DFT results

HSE06-D3(BJ)//r2SCAN+rVV10 predicts that the reaction Si-H* + SiH3(NMe2) → Si-SiH3* + HNMe2 (ligand exchange on a hydrogen-ended surface) on Si(100)-(2×1), with one H on each dimer atom (1.18 nm² cell) (remark: not checked against measurements) has an Ea (from the adsorbed state) of 0.83 eV, a transition-state energy relative to the separated reactants of 0.34 eV, a backward activation energy from the adsorbed product complex of 0.72 eV and an overall activation energy (maximum energy increase from any state to any later state, including desorption) of 0.83 eV.
r2SCAN+rVV10 predicts that the etch step (*NH)Si(CH3)3 + HF(g) + H2O(g) → *NH2 + H2O(g) + SiF(CH3)3(g) (HF breaking the last Si-N back bond, with H2O as the proton's relay) on (101)-oriented α-cristobalite SiO2 with 4.9 single surface silanol groups per square nanometer (computational cell spanning 1.63 nm² in the surface plane) (remark: this method missed its lab check on barriers) has an energy barrier from the adsorbed reactants to the transition state of 0.81 eV, a transition-state energy relative to the separated reactants of -0.83 eV and a backward barrier from the surface-bound products of 0.92 eV.
RPBE//r2SCAN+rVV10 gives the reaction Si2H5* → SiH* + SiH4(g) (elimination from an adsorbed fragment; the group's SiH3 leaves with one of its own H atoms) at the two atoms of one dimer (Ge-Si2H5 and Ge-H) on Ge(001)-(2×1):H surface, apart from the reacting sites (cell cross-section 2.56 nm² parallel to the surface) (remark: not checked against measurements) a kinetic barrier, largest minimum-to-TS energy rise of 1.89 eV.